the tetragonal Mn5Nb4Zr(101) surface (P4/mmm, no. 123) (9.0 Å film) was studied in HSE12s (remark: doubtful: the cells may be in different spin or electronic states, so their differences needn't come from the stated change), where its work function φ equals 3.63 eV.

the hexagonal PtSiZr(10-10) surface (P-62m, no. 189) (20.8 Å film) was studied in N12 (remark: doubtful: it includes the strain energy of another functional's geometry), where its surface energy per unit area equals 2.40 J/m².

A neutral O vacancy (next to 2 Sn) in Ba4SrSn3O12 (Im-3m) (40-atom cell) was studied in HSE06, where its mean density of states in a window of roughly ±0.4 eV centred on EF equals 0.625 states/eV per atom.

La4RuAu (C2/c) was studied in HSE06, where its calculated E_gap equals 0.00 eV.

the tetragonal Cu4NiRh(110) surface (P4/mmm, no. 123) (3.6 Å film) was studied in LDA, where its work function φ equals 5.15 eV.

the monoclinic gallium diiodide(100) surface (C2, no. 5) (16.5 Å film) was studied in r²SCAN+rVV10, where its electron affinity (EA) equals 3.86 eV.

The (100) surface of PdAu2Sn6 (C2/m) (5.0 Å film) was studied in HSE06, where its work function φ equals 4.44 eV.

monoclinic GaIn2P3 (P21, no. 4) was studied in mTASK, where its calculated largest eigenvalue gap in the neighborhood of the Fermi level equals 2.071 eV and its calculated electronic gap between occupied and empty levels equals 2.071 eV.

Fe7Ir (P4/mmm) was studied in TM, where its mean density of states in a window of roughly ±0.4 eV centred on EF equals 0.803 states/eV per atom, its spin polarisation near the Fermi level equals 8.94 % and its largest atomic spin magnetic moment equals 2.620 μB.

Within r²SCAN+SOC, the tetragonal GeO4Ti(100) surface (I-4m2, no. 119) (5.6 Å film) is found to have an electron affinity (EA) of 4.30 eV.

Within TASK, SrRuOsO6 (P312) (remark: doubtful: a missing or small moment may come from starting with too little spin, or none) is found to have a calculated electronic gap between occupied and empty levels of 0.073 eV.

Within r2SCAN, F_O (4-fold site) in monoclinic Ba2LaO6Sb (C2/m, no. 12) (1 in 24) (remark: doubtful: the result may have an error that comes from the set-up or the analysis) is found to have a mean dopant–nearest-neighbour distance of 2.354 Å.

the orthorhombic BaCl4Pd(010) surface (Pbcn, no. 60) (18.6 Å film) was studied in HSE06, where its calculated E_gap equals 3.16 eV.

Within r2SCAN, tetragonal Cu4LuO8Y (I-4, no. 82) is found to have a density of 7.154 g/cm3, a mean nearest-neighbour (NN) spacing of 1.944 Å, a lattice parameter a of 5.607 Å, a length of lattice vector c of 9.540 Å, an average bond length from Y to its 8 closest atoms of 2.372 Å and an average bond length from Lu to its 8 closest atoms of 2.338 Å.

Neutral V_Al (14-fold site) in monoclinic Al8CaNi4 (C2/m, no. 12) (26-atom cell, from the pure elements) was studied in r²SCAN+rVV10, where its formation energy E_f equals 2.03 eV.

Within vdW-DF-C09, KNa2BiBr6 (R3) is found to have a calculated largest eigenvalue gap in the neighborhood of the Fermi level of 3.602 eV and a calculated electronic gap between occupied and empty levels of 3.602 eV.

the monoclinic CaGePd(010) surface (P21/c, no. 14) (11.4 Å film) was studied in r2SCAN, where its mean density of states in a window of roughly ±0.2 eV centred on EF equals 0.455 states/eV per atom.

W_Ti in tetragonal CrGe2Ti2 (P4/mbm, no. 127) (1 in 12) was studied in PET-OMAD-S (machine-learned potential), where its substitution energy equals 1.86 eV.

Within optB88-vdW, tetragonal ordered Hf0.5Zr0.5Si (P4/mmm, no. 123) (remark: doubtful: it includes the strain energy of another functional's geometry) is found to have a formation energy of -0.62 eV per atom.

tetragonal GeS5Sr4 (I4, no. 79) was studied in BLYP (remark: doubtful: the cell's symmetry or starting geometry may have kept it from a lower structure), where its calculated largest eigenvalue gap in the neighborhood of the Fermi level equals 2.696 eV and its calculated electronic gap between occupied and empty levels equals 2.696 eV.

Within HSE06, the tetragonal TiZn(101) surface (P4/mmm, no. 123) (9.0 Å film) (remark: doubtful: it includes the strain energy of another functional's geometry) is found to have a surface energy per unit area of 1.99 J/m².

Within PBEsol, the (110) surface of Rh2CoAl (Fm-3m) (4.2 Å film) is found to have a work function φ of 4.93 eV.

P_Te (next to 3 Ti) in trigonal MnTe4Ti (P-3m1, no. 164) (1 in 16) was studied in HSE06 (remark: doubtful: it includes the strain energy of another functional's geometry), where its substitution energy equals 0.66 eV.

cubic IrNiSi (F-43m, no. 216) was studied in r2SCAN, where its mean density of states in a window of roughly ±0.2 eV centred on EF equals 0.394 states/eV per atom and its Fermi velocity averaged over the Fermi surface equals 7.407 10⁵ m/s.

Within optB88-vdW, a neutral Ta vacancy in Ti3TaC (C2/m) (30-atom cell) is found to have a mean density of states in a window of roughly ±0.4 eV centred on EF of 1.041 states/eV per atom.

In substituting for Au (site 1 of 3) in BaAu3Ge (P4/nmm) (8.33% In) was studied in vdW-DF3-opt2, where its mean density of states in a window of roughly ±0.4 eV centred on EF equals 0.402 states/eV per atom.

A neutral O interstitial in TlMnAlF6 (P312) (27-atom cell) was studied in r²SCAN+rVV10, where its cell spin magnetic moment equals 13 μB and its largest atomic spin magnetic moment equals 4.423 μB.

Within r²SCAN-L, triclinic Hf2O12Y4Zr (P1, no. 1) (remark: doubtful: it includes the strain energy of another functional's geometry) is found to have a mixing enthalpy with respect to P-1 Y4Zr3O12 and P-1 Y4Hf3O12 of -1.588 meV atom⁻¹.

Within TPSS, neutral S_i in tetragonal Cd6SSe2Te3 (P-4m2, no. 115) (24-atom cell, from the pure elements) (remark: doubtful: it includes the strain energy of another functional's geometry) is found to have a formation energy E_f of 1.13 eV.

Within optPBE-vdW, a (001)-cut slab of Ag4Cu (about 9 Å thick ({111} on the underlying cubic axes)) is found to have a mean density of states in a window of roughly ±0.2 eV centred on EF of 0.315 states/eV per atom.

Within r2SCAN, Sb substituting for Si in ThSi2-type YSi2 (I41/amd) (1 in 36) (remark: doubtful) is found to have a substitution energy of 1.16 eV.

the trigonal F6HgKLi(11-20) surface (P312, no. 149) (5.4 Å film) was studied in HSE06, where its calculated E_gap equals 1.49 eV.